Simulation summary

compound & symmetry & case & method & remark & result \\
\hline
monoclinic AsSeS & C2/m & - & r²SCAN + spin-orbit coupling & The undoped crystal's own electrons and holes change the coefficient by 10 μV/K or more up to 10¹⁹ per cm³ at 600 K and up to 10²⁰ at 900 K, and the second set's often at heavier doping and lower temperature too. Those values, of which some even have their sign reversed, hang on the gap, and on giving electrons and holes the same relaxation time. r2SCAN usually makes a gap too narrow. HSE06 gives these bands a gap of 0.69 eV & σ/τ (no doping, third principal direction, T = 300 K) 0.0039 ×10¹⁸ per Ω m s; σ/τ (no doping, third principal direction, T = 600 K) 0.30 ×10¹⁸ per Ω m s; σ/τ (no doping, third principal direction, T = 900 K) 1.5 ×10¹⁸ per Ω m s \\
tetragonal Sr$_2$AgCuO$_4$ & P4/mmm & at 300 K & DFT (r2SCAN) & - & upper cut-off frequency enclosing 50% of the integrated spectral thermal conductivity κ(ω) for 100 nm grains 104 cm^-1; upper cut-off frequency enclosing 90% of the integrated spectral thermal conductivity κ(ω) for 100 nm grains 274 cm^-1 \\
monoclinic PtSe$_2$O$_5$ & C2/c & at 600 K & r²SCAN+rVV10 & - & median speed of heat-carrying phonons along the highest-κ direction 1.5 km/s; κ-weighted median phonon lifetime for transport along the most conductive direction 4.3 ps \\
tetragonal ordered Cd$_{0.5}$Zn$_{0.5}$S & P-4m2 & at 300 K & DFT (r2SCAN) & - & lattice thermal conductivity (k$_L$) 14 W/(m K); lattice thermal conductivity κ$_l$ in the absence of isotopic disorder 15 W/(m K); phonon thermal conductivity for a grain size of 100 nm 6.2 W/(m K); lattice thermal diffusivity 8.3 mm²/s; volumetric heat capacity at constant volume 1.70 MJ/(m³ K); heat-capacity-weighted mean anharmonic linewidth relative to frequency (%) 1.1 \\